First-principles data

(0001) slab in vacuum with 10 cation layers cleaved from bulk wurtzite ZnO (space group P6_3mc), (2×2) surface cell, OH⁻ on the positive face and H⁺ on the negative face, 2 of each added per 36 Å² by one-shot HSE06 on r2SCAN+rVV10 orbitals and geometries (remark: not checked against measurements; sensitive to the arrangement of H; the k-mesh can miss a band edge) -> electron affinity from the bulk CBM at the positive polar surface 3.03 eV, EA (bulk band edge, negative polar face) 3.10 eV
(0001) slab in vacuum with 2 cation layers cleaved from bulk wurtzite AlN (space group P6_3mc), (2×2) surface cell, OH⁻ on the positive face and H⁺ on the negative face, 3 of each added per 33 Å² by one-shot HSE06 on r2SCAN+rVV10 orbitals and geometries (remark: not checked against measurements; it may have no barrier to the lower form; sensitive to the arrangement of H; only metastable; the k-mesh can miss a band edge) -> electron affinity from the bulk CBM at the positive polar surface 1.93 eV, EA (bulk band edge, negative polar face) -0.19 eV
a free-standing (011) film of 8 cation layers cut from polar orthorhombic (Pca21) ZrO2, polar axis c, at -1.5% biaxial strain, bare by one-shot HSE06 on r2SCAN+rVV10 orbitals and geometries (remark: not checked against measurements; it may have no barrier to the lower form; only metastable; the k-mesh can miss a band edge) -> electron affinity from the bulk CBM at the positive polar surface 0.74 eV, EA (bulk band edge, negative polar face) 2.52 eV
unsupported 4-cation-layer slab model of the rutile (P42/mnm) GeO2 (110) surface, 2×1 surface supercell (36 Å²), each surface carrying 1 additional O as peroxo species by r2SCAN+rVV10 (remark: not checked against measurements; the k-mesh can miss a band edge) -> electron affinity E_vac − EC (bulk EC, avg. of both faces) 6.21 eV
a free-standing (100) film of 6 cation layers cut from cubic (fluorite, Fm-3m) CeO2, with 1 × (O replaced by 2 F) on each face per 29 Å² cell by one-shot HSE06 on r2SCAN+rVV10 orbitals and geometries (remark: not checked against measurements; one-shot gaps come out too wide in this compound; the k-mesh can miss a band edge) -> electron affinity averaged over both surfaces 4.05 eV, calculated band-gap energy (counting any surface states) 4.44 eV
free-standing HfO2 slab (parent phase: polar orthorhombic Pca21, orientation: (100), cation layers: 6), polar along c, 1 × (2 N in place of 3 O) on each face of the 25 Å² cell by HSE06 on r2SCAN+rVV10 geometries (remark: not checked against measurements; the k-mesh can miss a band edge) -> electron affinity E_vac − EC (bulk EC, avg. of both faces) 2.84 eV
freestanding (110)-oriented monoclinic Hf0.5Zr0.5O2 (P21/c) thin film with a thickness of 8 cation layers, hafnium and zirconium in alternating planes, 1 × (replacement of 3 O with 2 N) on each side per 38 Å² surface cell by one-shot HSE06 on r2SCAN+rVV10 orbitals and geometries (remark: not checked against measurements; the k-mesh can miss a band edge) -> electron affinity (E_vac − bulk EC), higher-E_vac face 1.36 eV, electron affinity χ of the lower-E_vac face, referenced to the bulk conduction band minimum 1.05 eV